At the r²SCAN level, hexagonal Nb4GaC2As (space group P-6m2) shows a C 2p orbital occupancy per atom of 3.2, a normalized first moment of the occupied C 2p projected density of states about E_F of -4.72 eV, an As 4s orbital occupancy per atom of 1.5, a normalized first moment of the occupied As 4s projected density of states about E_F of -12.03 eV, an As 4p orbital occupancy per atom of 3.5 and a normalized first moment of the occupied As 4p projected density of states about E_F of -4.15 eV.

At the r²SCAN+rVV10 level, monoclinic C10H8MnO6 (space group C2/c) shows a Mn 3d orbital occupancy per atom of 5.2, an occupied Mn 3d band center relative to the valence band maximum of -1.58 eV, a H 1s orbital occupancy per atom of 0.6, an occupied H 1s band center relative to the valence band maximum of -6.18 eV, a C 2p orbital occupancy per atom of 2.4 and an occupied C 2p band center relative to the valence band maximum of -6.08 eV.

According to r²SCAN, La3NiAl3Si2 (space group P-62m) has a La 5d orbital occupancy per atom of 2.3, a normalized first moment of the occupied La 5d projected density of states about E_F of -2.39 eV, a La 4f orbital occupancy per atom of 0.2, a normalized first moment of the occupied La 4f projected density of states about E_F of -1.72 eV, a Ni 3d orbital occupancy per atom of 8.8 and a normalized first moment of the occupied Ni 3d projected density of states about E_F of -2.06 eV.

According to r²SCAN+rVV10, monoclinic intermetallic In4GaBi3 (space group C2/m) has a Ga 4p orbital occupancy per atom of 1.9, a normalized first moment of the occupied Ga 4p projected density of states about E_F of -3.74 eV, a Bi 6s orbital occupancy per atom of 1.8, a normalized first moment of the occupied Bi 6s projected density of states about E_F of -10.78 eV, a Bi 6p orbital occupancy per atom of 3.0 and a normalized first moment of the occupied Bi 6p projected density of states about E_F of -2.78 eV.

According to r²SCAN, trigonal intermetallic SrMgPt2Zn2 (space group P-3m1) has a Pt 5d orbital occupancy per atom of 9.5, a normalized first moment of the occupied Pt 5d projected density of states about E_F of -3.03 eV, a Zn 3d orbital occupancy per atom of 10 and a normalized first moment of the occupied Zn 3d projected density of states about E_F of -7.33 eV.

According to r²SCAN, Heusler TmCu2In has an In 5p orbital occupancy per atom of 2.7 and a normalized first moment of the occupied In 5p projected density of states about E_F of -2.75 eV.

At the r²SCAN level, tetragonal magnesium nickel germanide (MgNi2Ge2) (space group I4/mmm) shows a Ni 3d orbital occupancy per atom of 8.9, a normalized first moment of the occupied Ni 3d projected density of states about E_F of -2.30 eV, a Ge 4s orbital occupancy per atom of 1.5, a normalized first moment of the occupied Ge 4s projected density of states about E_F of -9.51 eV, a Ge 4p orbital occupancy per atom of 3.4 and a normalized first moment of the occupied Ge 4p projected density of states about E_F of -3.95 eV.

According to r²SCAN+rVV10, triclinic C14H26N2O10 (space group P1) has a N 2p orbital occupancy per atom of 3.3 and an occupied N 2p band center relative to the valence band maximum of -6.81 eV.

At the r²SCAN+rVV10 level, monoclinic palladium platinum antimonide (PdPtSb6) (space group C2/m) shows a Pd 4d orbital occupancy per atom of 9.2, a normalized first moment of the occupied Pd 4d projected density of states about E_F of -4.21 eV, a Pt 5d orbital occupancy per atom of 9.0, a normalized first moment of the occupied Pt 5d projected density of states about E_F of -4.50 eV, a Sb 5s orbital occupancy per atom of 1.7 and a normalized first moment of the occupied Sb 5s projected density of states about E_F of -9.80 eV.

According to r²SCAN, hexagonal scandium niobium tin carbide (ScNbSnC) (space group P6_3mc) has a Sn 5p orbital occupancy per atom of 2.8, a normalized first moment of the occupied Sn 5p projected density of states about E_F of -3.34 eV, a C 2p orbital occupancy per atom of 3.3 and a normalized first moment of the occupied C 2p projected density of states about E_F of -3.66 eV.

At the r²SCAN level, Sc2Ir5ZnB2 (space group P4/mbm) shows a B 2p orbital occupancy per atom of 2.6 and a normalized first moment of the occupied B 2p projected density of states about E_F of -5.26 eV.

At the r²SCAN level, monoclinic ordered CaGe0.5Si0.5 (space group P2_1/m) shows a Ge 4s orbital occupancy per atom of 1.6, a normalized first moment of the occupied Ge 4s projected density of states about E_F of -8.87 eV, a Ge 4p orbital occupancy per atom of 3.6, a normalized first moment of the occupied Ge 4p projected density of states about E_F of -2.83 eV, a Si 3p orbital occupancy per atom of 3.6 and a normalized first moment of the occupied Si 3p projected density of states about E_F of -2.71 eV.